Calculated properties

formula; symmetry; case; theory; remark; result
hexagonal niobium disilicide; P6_222, #180; vacancy-assisted Be migration, Si-site species + V_Si pair, chemical-potential range cut off by elemental precipitation or spontaneous vacancies, stability against other compounds not imposed; optB86b-vdW on r2SCAN geometries; "the same calculation in r2SCAN missed its lab check; diffusion in real samples may be far faster"; "Nb-rich activation energy for diffusion via equilibrium vacancies 2.52 eV; Si-rich activation energy for diffusion via equilibrium vacancies 3.32 eV"
amorphous multicomponent oxide with In, Ga and Zn cations in a mole ratio of 1:2:1; -; "Ga atom (bonded to 5 O; 3.90 Å from the defect) at an O vacancy holding one H (charge +1; as H on metal; the missing O was bonded to 1 In and 2 Zn; nearest metals Zn at 1.9 Å, In at 1.9 Å, Zn at 1.9 Å, Ga at 3.5 Å and Ga at 3.7 Å)"; LAK on r2SCAN geometries; "such values missed their lab check; a learned potential made the glass; includes a lasting rearrangement of the glass"; ⁷¹Ga NMR quadrupolar coupling parameter C_Q -11.6 MHz
GaSb (F-43m) with Se on 6.25% of the Sb sites (1.1×10²¹ cm⁻³); -; periodic array of neutral dopants, at the undoped r2SCAN+rVV10 lattice, no spin-orbit coupling; DFT (r2SCAN); "not checked against measurements; the sampled k-points may miss some valleys"; electron Fermi energy (EF − Ec) with the donors replaced by host atoms and their electrons compensated by jellium 0.645 eV
alpha-molybdenum ditelluride; -; H interstitial, using elemental reference phases for the atomic chemical potentials; hybrid DFT (HSE06); not checked against measurements; "ΔHf (EF = E_VBM + Eg/2) 0.49 eV; most stable charge state with the Fermi level at midgap 1 e; formation energy E_f of the defect with charge +1 for a Fermi level at the top of the valence band -0.11 eV; formation energy E_f of the defect with charge 0 for a Fermi level at the top of the valence band 0.64 eV"
amorphous gallium-zinc oxide (1:1 Ga:Zn); -; "O atom (neighbours Ga at 1.83 Å (which has 4 O), Ga at 1.87 Å (4 O), Ga at 2.18 Å (6 O); 2.01 Å from the defect) at an O vacancy (charge +2; the missing O was bonded to 2 Ga and 1 Zn; nearest metals Zn at 1.6 Å, Ga at 2.2 Å, Ga at 2.6 Å, Zn at 3.2 Å and Ga at 3.3 Å)"; HSE06 on r2SCAN geometries; "such values missed their lab check; a learned potential made the glass; includes a lasting rearrangement of the glass"; "C_Q(¹⁷O) 5.05 MHz; asymmetry parameter η of the electric field gradient tensor 0.76"
GeSe2 in non-crystalline form; -; one H2 molecule, at one cell's bottleneck, in a ring of 10 Ge and 10 Se atoms, centred 2.5 Å from the nearest atom of the undisturbed glass, closest contact H to Se 2.54 Å, at the transition state; r2SCAN+rVV10; a learned potential made the glass; "rigid-host harmonic ω_max of the guest 4280 1/cm; harmonic wavenumber ν̃ of the 2nd highest guest mode in a rigid glass matrix 520 1/cm; 3rd highest harmonic frequency of the guest (host atoms fixed) 350 1/cm; 4th highest harmonic eigenfrequency of the guest with the glass immobilised 280 1/cm; 5th highest harmonic eigenfrequency of the guest with the glass immobilised 220 1/cm"
reaction Ru(chd)(CO)3* → Ru(chd)(CO)2* + CO* on Ru/Si-terminated CsCl-type RuSi(110); -; chd: 1,3-cyclohexadiene; harmonic transition-state theory on r2SCAN+rVV10//rev-vdW-DF2; the same calculation in rev-vdW-DF2 missed its lab check on barriers; "log10(kf/s⁻¹) at 200 °C 9.8; log10(k_rev/s⁻¹) at 300 °C, per site at unit coverages -1.4; log10 of the fraction of gas-phase collisions with the surface that lead to reaction at 300 °C 0.0"
layered hexagonal AlN alloyed with Zn and Si (16.7% and 16.7% of the cation sublattice, respectively), flat layers imposed; -; wz (0001) in-plane lattice, ε∥ = -3%, 1 SQS, Al32Zn8Si8N48; DFT-PBEsol; not checked against measurements; "a-axis length 3.012 Å; c-axis lattice constant 5.097 Å"
single interstitial La atom in a-Ru46W28N26; -; relaxed from the largest voids, site-averaged; DFT (r2SCAN); "this method missed its lab check; a learned potential made the glass; an estimate, as the glass settled further at some sites; a lower path may be missing; single hops understate the barrier to diffusion"; saddle-point energy of the lowest-barrier hop relative to bulk La 1.14 eV
a free-standing (100) film of 6 cation layers cut from polar orthorhombic (Pca21) ZrO2; -; polar axis c, 1×2 cell, bare, doped with 1 La for Zr and 1 F for O per 51 Å² cell, dopants in the second cation layer; LDA on r2SCAN+rVV10 geometries; the same calculation in r2SCAN+rVV10 missed its lab check; La segregation energy with respect to the middle of the slab (negative values favour segregation) -0.648 eV per La
gas-phase abstraction Co(Me-amd)2 + OH → Co(CH3NC(CH3)NCH2)(Me-amd) + H2O; -; Me-amd: N,N'-dimethylacetamidinate; PBE0-D3(BJ)//ωB97X-D3(BJ); "the same calculation in ωB97M-V missed its lab check on transition metals' reaction enthalpies; spin-contaminated"; enthalpy change from reactants to products at 298 K -135.6 kJ/mol
bare hexagonal-structure La2O3(0001) slab; -; "band of the antisymmetric C-H stretch of CH3 bonded to Si (the higher in wavenumber of 2 such; one mode per cell) at the reacting site after the step SiMe3(NMe2) → SiMe3* + NMe2*, in-plane cell area of 1.2 nm²"; r2SCAN+rVV10; the product may have lower forms; "⟨d⟩ of the stretching bonds 1.092 Å; longitudinal interatomic force constant (Cartesian IFC) of the bond 30.5 eV/Å²"